Computed values

* α-cristobalite SiO2(101) terminated by 4.9 non-geminal single silanol groups per nm², reaction O-Mn(C5H5)* + H2O → O-Mn(OH)* + CpH (co-reactant's ligand exchange; following O-H* + MnCp2 → O-Mn(C5H5)* + CpH; the grafted Mn is bonded to one O and one OH of the surface), 1.63 nm² slab cell: transition-state theory on rev-vdW-DF2//r2SCAN+rVV10 (remark: r2SCAN+rVV10 missed its lab check on barriers; a lower path may exist; the products lie above the transition state; the reference surface isn't in its lowest form; the reference surface relaxed to a lower form) log10(k/s⁻¹) from the adsorbed state at 300 °C 8.9, log10(k/s⁻¹) from the adsorbed state at 400 °C 9.4